clean GaN(10-10) surface, ordered monolayer of the carboxylic acid C13H23F3O2 (R-COOH → RCOO* + H*, R = 12,12,12-trifluorododecyl, H* on a surface anion)
functional: optB88-vdW on rev-vdW-DF2 geometries
remark: this kind of calculation missed its lab check
molecular areal density of lowest energy per molecule (candidates 2.43, 3.04 and 4.06): 3.04 molecules/nm²

molybdenum silicide MoSi2 in I4/mmm, No. 139, Mg incorporated on the Si sublattice (Mg_Si), chemical potentials bounded by the elemental phases or spontaneous vacancy formation, competing compounds not considered
functional: optB86b-vdW on r2SCAN geometries
remark: not checked against measurements; may not be converged with the cell's size
Mg impurity formation energy in the Mo-rich limit, referenced to bulk Mg: 0.49 eV
Mg impurity formation energy in the Si-rich limit, referenced to bulk Mg: 1.18 eV

In-Ga-Zn oxide (amorphous, 1:2:1 metal atomic ratio), O atom (bonded to 1 In, 1 Ga and 1 Zn; 3.10 Å from the defect) at an O vacancy holding two H (charge 0; as two H on metals; the missing O was bonded to 2 Ga and 1 Zn; nearest metals Ga at 1.7 Å, Zn at 2.6 Å, Ga at 2.6 Å, Ga at 3.1 Å and Ga at 3.1 Å)
functional: DFT (r2SCAN)
remark: such values missed their lab check; a learned potential made the glass; includes a lasting rearrangement of the glass
¹⁷O quadrupole coupling constant (C_Q): 5.54 MHz
electric field gradient asymmetry parameter: 0.52

bulk FeF3 in R-3c, etch reaction FeF3(s) + HBr(g) → FeF2Br(g) + HF(g)
functional: rev-vdW-DF2//r2SCAN+rVV10
remark: only r2SCAN+rVV10 has a lab check's verdict
overall reaction energy, normalised to the number of atoms removed: 1.79 eV

In-Ga-Zn oxide (amorphous, 1:1:2 metal atomic ratio), In atom (bonded to 5 O; 3.61 Å from the defect) at interstitial H (charge -1; as H on metal; nearest metals Ga at 1.7 Å, In at 1.9 Å, Zn at 2.8 Å, Zn at 2.9 Å and Zn at 3.2 Å)
functional: DFT (r2SCAN)
remark: such values missed their lab check, which had only other elements; a learned potential made the glass; usually not the lowest form at this charge
¹¹⁵In quadrupolar coupling constant C_Q: -228 MHz
electric field gradient asymmetry parameter: 0.72

RuTi intermetallic in Pm-3m, No. 221, cleavage on the (110) plane, cleaved between atomic layers 2.17 Å apart, each surface terminated by both Ru and Ti
functional: r2SCAN+rVV10 on r2SCAN geometries
remark: not checked against measurements
Griffith work of fracture after relaxation in a 1×1 in-plane cell (both fracture surfaces together): 6.20 J/m^2
ideal work of separation W_sep to create two unrelaxed surfaces: 6.51 J/m^2
peak cohesive stress in unrelaxed cleavage, approximated by the stress at r2SCAN's peak-stress opening: 38.4 GPa

Ti(0001) with 0.8 Br per nm² on its terrace, etch step *Ti + *Br → TiBr(g) (the Ti is an adatom, and takes Br from the terrace), 1.19 nm² cell
functional: rev-vdW-DF2//r2SCAN+rVV10
remark: not checked against measurements; its electronic state is in doubt; r2SCAN+rVV10's magnetism here may be an artefact
ΔE_rxn (to adsorbed products): 0.01 eV

bare α-Al2O3 (0001) substrate, Si atom (bonded to 2 H and 2 N, and to O of the surface) of intact adsorbed SiH2(NMe2)2, adsorbed at a surface density of 0.73 × 10¹⁴ per cm²
functional: r2SCAN ΔSCF on r2SCAN+rVV10 geometries
remark: not checked against measurements; partly dissociated, with a bond stretched by over 18%; a bond of the surface opens
core-level Si 2p3/2 binding-energy shift (relative to Si bonded to 2 H and 2 N in gaseous SiH2(NMe2)2): 0.23 eV
initial-state part of the Si 2p3/2 shift (relative to Si bonded to 2 H and 2 N in gaseous SiH2(NMe2)2): 1.29 eV
final-state (screening) part of the Si 2p3/2 shift (relative to Si bonded to 2 H and 2 N in gaseous SiH2(NMe2)2): -1.06 eV

reaction 1/2 [CoCl2]2(g) + 5/3 SiH3N(CH3)2(g) → CoSi(s) + 2/3 SiCl3N(CH3)2(g) + CH3NCH2(g) + 3 H2(g)
functional: rev-vdW-DF2
remark: this method missed its lab check, putting depositions too far uphill
reaction energy from total electronic energies: -2.43 eV
ΔG at 200 °C with each gas at 1 bar: -3.81 eV
ΔG at 300 °C with each gas at 1 bar: -4.04 eV
ΔG at 400 °C with each gas at 1 bar: -4.28 eV

rutile (TiO2), Ir incorporated on the Ti sublattice (Ir_Ti), charge +1, spin 1, about D2h symmetry, nucleus: Ti with 6 O at 1.88 to 2.05 Å, 3.61 Å from the atom with the most spin, mean of 4 alike
functional: PBEsol on HSE06 geometries
remark: not checked against measurements
C_Q(⁴⁷Ti): -16.7 MHz

bare GaAs(110), etch step (*As)2(*AsH)GaBr → the surface without it + GaBr(g) (GaBr leaving; once the site has reacted with 1 HBr), 1.35 nm² cell
functional: r2SCAN+rVV10
remark: a structure isn't fully relaxed; it's only for a move to another site; the saddle may be that of another motion
Ga-As distance at the transition state (a bond that the reaction breaks, shortest of 3): 2.95 Å
Ga-As distance at the transition state (a bond that the reaction breaks, longest of 3): 5.18 Å

the reaction 9 Cu(P(CH3)3)(acac)(g) + 13 Al(CH3)3(g) → Cu9Al4(s) + 9 Al(acac)(CH3)2(g) + 9 P(CH3)3(g) + 21 CH3(g), acac: acetylacetonate
functional: ωB97M(2) with measured sublimation enthalpies and rev-vdW-DF2's formation energy of the solid
remark: the same calculation in ωB97M-V missed its lab check
ΔH_r at 298 K: 16.07 eV

monoclinic HfO2 in P21/c, Ba on Hf's site next to a vacancy of O, charge -3, spin 1/2, on the O site with 3 Hf at a mean 2.08 Å, about C1 symmetry, nucleus: Ba with 7 O at 2.39 to 3.08 Å, part of the defect, 3.39 Å from the atom with the most spin
functional: hybrid DFT (HSE06)
remark: the isotropic part lacks core polarization
principal ¹³⁷Ba hyperfine value (smallest in size): -9.61 MHz
principal ¹³⁷Ba hyperfine value (middle in size): 11.2 MHz
principal ¹³⁷Ba hyperfine value (largest in size): -15.4 MHz

Ir(EtCp)(CO)2 adsorbed on Ir(111) precovered with 7.4 O per nm², periodic surface cell of 1.61 square nanometres
functional: rev-vdW-DF2
remark: this method missed its lab check on clean surfaces
adsorption energy (negative values indicate binding): -2.02 eV

gaseous Mg(EtCp)(NH2), name: amido(ethylcyclopentadienyl)magnesium
functional: ωB97M-V//ωB97X-D3(BJ)
cation relaxation energy (E_relaxed − E_neutral geometry): -0.17 eV

hydrogen interstitial in a-SnO2, sample #5, 156 atoms
functional: hybrid DFT (HSE06)
remark: a learned potential made the glass; the activation energy is too high, to judge by measurements on In-Ga-Zn oxides
macroscopic migration barrier, highest saddle on the easiest long-range path minus deepest-site energy, q = +1: 1.13 eV

homogeneous gas reaction in which HfF4 and SiH(CH3)3 swap ligands to yield HfHF3 and SiF(CH3)3
functional: transition-state theory with Eckart tunneling on ωB97M-V//ωB97X-D3(BJ)
remark: not checked against measurements
log10 k at 100 °C (high-pressure limit, k in cm³ molecule⁻¹ s⁻¹): -25.0
log10 k at 200 °C (high-pressure limit, k in cm³ molecule⁻¹ s⁻¹): -22.8
log10 k at 300 °C (high-pressure limit, k in cm³ molecule⁻¹ s⁻¹): -21.3
log10 k at 400 °C (high-pressure limit, k in cm³ molecule⁻¹ s⁻¹): -20.3

tetragonal (P42/nmc) ZrO2 with Sc on 12.5% of the cation sites and compensating vacancies on 3.12% of the O sites, clamped to the polar phase's (001) plane at 0% biaxial strain, in its own lowest orientation, one quasi-random Zr28Sc4O62 cell
functional: DFT-PBEsol
remark: the same calculation in r2SCAN+rVV10 missed its lab check
⟨ε^S⟩, static relative permittivity: 41.3
static κ normal to the film at fixed strain, in-plane fourfold axis: 50.1
lowest principal low-frequency permittivity at constant strain, electronic plus ionic: 21.8
intermediate principal value of the clamped static dielectric tensor: 43.0
largest principal static relative permittivity ε^S: 59.0

amorphous indium gallium oxide with an atomic In:Ga ratio of 1:5, Ga atom (bonded to 5 O at 1.88 to 1.98 Å) (the lower in coupling of 2 such), melt-quench model no. 7, without defects
functional: HSE06 on r2SCAN geometries
remark: such values missed their lab check; a learned potential made the glass
⁷¹Ga quadrupolar coupling constant C_Q: 15.6 MHz

amorphous SiO_x (x = 1.75) in a supercell of composition Si40O70, reaction Si-Si + HCl → Si-Cl + H-Si of one molecule with one Si-Si bond, final (product) state at a representative Si–Si bond (2.29 Å), attacked Si environment 3 O + 1 Si, leaving Si environment 3 O + 1 Si at 108°, 109° and 111° to the bond
functional: r2SCAN+rVV10
remark: the glass is a bond-switching model
Bader charge on the attacked Si atom: 3.19 e
Bader charge on the leaving Si atom: 3.14 e
net Bader charge on the reacting molecule's Cl: -0.76 e
net Bader charge on the transferring H: -0.67 e

(101) surface of α-cristobalite SiO2 at a coverage of 4.9 NH2 nm⁻², reaction N-H* + SiH(NMe2)3 → N-SiH(NMe2)2* + HNMe2 (first ligand exchange), computational cell spanning 1.63 nm^2
functional: RPBE//r2SCAN+rVV10
remark: r2SCAN+rVV10 missed its lab check on barriers; the surface is metastable, as it has a lower form
activation energy from the adsorbed state: 1.65 eV
energy of the transition state with respect to the infinitely separated reactants: 2.14 eV
reverse barrier from the adsorbed products: 1.60 eV
overall ΔE‡ including the desorption step (greatest rise from any state to any that follows it): 2.14 eV

gaseous CoH(CO)2, name: dicarbonylhydridocobalt
functional: G0W0@ωB97X-D3(BJ)//ωB97X-D3(BJ)
remark: not checked against measurements
binding energy of occupied level 7 counted down from the HOMO, degenerate levels counted once: 10.7 eV
binding energy of occupied level 8 counted down from the HOMO, degenerate levels counted once: 11.1 eV
binding energy of occupied level 9 counted down from the HOMO, degenerate levels counted once: 15.4 eV
binding energy of occupied level 10 counted down from the HOMO, degenerate levels counted once: 15.7 eV
binding energy of occupied level 11 counted down from the HOMO, degenerate levels counted once: 16.7 eV
binding energy of occupied level 12 counted down from the HOMO, degenerate levels counted once: 16.9 eV

Si(111) slab with Cl surface coverage of 11.7 atoms per square nanometre, built from the bare (2×2) surface with adatoms and rest atoms, reaction HCl(g) → Cl(surface) + 1/2 H2(g), in-plane supercell area: 1.53 nm2
functional: RPBE//r2SCAN+rVV10
remark: r2SCAN+rVV10 missed its lab check on metals; a rebuilt layer, which a real surface needn't reach
mean energy of reaction for building up this coverage from zero: -0.95 eV

ZrSiO4 in I41/amd, No. 141, Y incorporated on the Zr sublattice adjacent to Y incorporated on the Zr sublattice (Y_Zr–Y_Zr), most stable geometry for each charge state
functional: DD-r2SCAN
remark: the supercell may bias an open shell's anisotropy; not checked against measurements
lowest principal elastic dipole moment at charge -1 and E_F = E_v (positive sign: defect expands the lattice): 23.5 eV
intermediate principal component of the defect elastic dipole in charge state -1, Fermi energy at the valence-band maximum, positive for a defect that expands the host: 26.5 eV
largest principal value of the elastic dipole tensor in charge state -1 with the Fermi level at the VBM (positive for lattice expansion): 27.9 eV